First-principles data

Calculations on orthorhombic ZnIrFe₂ [Cmmm] (spins 120° spiral) with GGA-PBEsol yield a density of states within about 0.4 eV of the Fermi level of 1.086 states/eV per atom, a largest spin moment on one atom of 2.269 μB and an energy relative to the parallel start of 75.92 meV per Fe atom.
Calculations on tetragonal Al₈Ga₄PtCuY₂ [I4/mmm] with SevenNet-l3i5 (machine-learned potential) yield a volume of 18.3 Å³ per atom.